Computed values

With r2SCAN meta-GGA, we obtain for a (100)-oriented cubic CeOs2 surface (Fd-3m, #227) a workfunction of 3.6 eV.

With r2SCAN meta-GGA, we obtain for a (011)-oriented orthorhombic ReFeP surface (Pnma, #62) (NM calculation) a workfunction of 4.7 eV.